compound	symmetry	system	method	remark	result
B-Ta₂O₅	C2/c, No. 15	germanium substituting for tantalum (GeTa)	r²SCAN with HSE06 band edges	a charge may not be stable; such peaks were too low in GaN; this method missed its lab check on levels	emission peak if radiative (electron capture at charge 0) 2.96 eV
zircon (ZrSiO₄)	-	potassium at an interstitial site (Kᵢ)	r²SCAN with HSE06 band edges	a lower state may be missing; the carriers may be the host's own; such peaks were too low in GaN	emission peak if radiative (hole capture at charge 0) 4.63 eV
monoclinic HfO₂	-	phosphorus substituting for oxygen (PO), on the 4e site with 3 Hf + 1 O neighbours at a mean 2.19 Å	r²SCAN with HSE06 band edges	such peaks were too low in GaN; this method missed its lab check on levels	emission peak if radiative (hole capture at charge -1) 2.26 eV
2H-MoS₂	-	rhenium substituting for molybdenum (ReMo)	r²SCAN+rVV10 with HSE06 band edges	such peaks were too low in GaN	emission peak if radiative (hole capture at charge 0) 0.89 eV
ferroelectric LiTaO₃	R3c, No. 161	ruthenium substituting for lithium (RuLi)	r²SCAN with HSE06 band edges	such peaks were too low in GaN	emission peak if radiative (electron capture at charge +3) 2.02 eV
hafnium zirconium oxide HfZrO₄	Cmmm, No. 65	tungsten at an interstitial site (Wᵢ)	r²SCAN with HSE06 band edges	a lower state may be missing; an unsure finite-size correction; such peaks were too low in GaN	emission peak if radiative (hole capture at charge +3) 1.79 eV
zinc indium gallium oxide ZnInGaO₄	R3m, No. 160	silver substituting for gallium (AgGa)	r²SCAN with HSE06 band edges	such peaks were too low in GaN	emission peak if radiative (hole capture at charge -1) 1.28 eV
zinc blende SiC	-	aluminum substituting for carbon (AlC)	r²SCAN with HSE06 band edges	such peaks were too low in GaN; this method missed its lab check on levels	emission peak if radiative (hole capture at charge -1) 1.66 eV